Computed values

ScIn₃Al₄N₈ (No. 5) | DFT-HSE06 | computed largest spacing between adjacent energy levels near the Fermi level: 3.039 eV | computed HOMO-LUMO energy gap ΔEHL: 3.039 eV
Na3Ce2C4O12F (P63/mmc) | PBEsol+SOC | largest atomic spin magnetic moment: 0.896 μ_B | maximum absolute local orbital moment: 1.072 μ_B
RhNiSi₃Ge (No. 6) | MACE-MPA-0 (machine-learned potential) | atomic volume: 15.1 A^3/atom
chalcopyrite ZnSiP₂, Pb_{Si} center, x_Pb = 25% | DFT-HSE06 | computed largest spacing between adjacent energy levels near the Fermi level: 1.506 eV | computed HOMO-LUMO energy gap ΔEHL: 1.506 eV; vs lab value: undoped ZnSiP2 (chalcopyrite, I-42d): band gap 2.17 eV
AgAlO2 (Pna21), Cu substituting for Al, 1 in 8 | DFT-r2SCAN | total magnetic moment per cell: 2 μ_B | largest atomic spin magnetic moment: 0.910 μ_B
Zr₃CuAl₃Ge₂ (No. 189), Si_{Ge} center, 1 in every 6 substituted | DFT-r2SCAN | N(E) within ~0.4 eV of EF: 0.335 states/eV per atom
Ti₂WSi₂ (No. 127) | AM05 | atomic volume: 14.3 A^3/atom
ordered Ta₀.₈₇₅Nb₀.₁₂₅C (No. 10), neutral Vac_{Ta} center (site 3 of 5), 32-atom host supercell | r2SCAN+SOC | N(E) within ~0.4 eV of EF: 0.281 states/eV per atom